DFT results

* Cr5Ge3 (I4/mcm): r2SCAN largest atomic magnetic moment 3.04 Bohr magnetons, μ_0M_s 0.00 T, magnitude of the spin polarisation P at the Fermi energy 0.00 %
* CaFe2O4-type BaGd2O4: r2SCAN largest atomic magnetic moment 6.85 Bohr magnetons, μ_0M_s 0.00 T, energy change from FM to the most stable non-FM ordering -3 meV per magnetic atom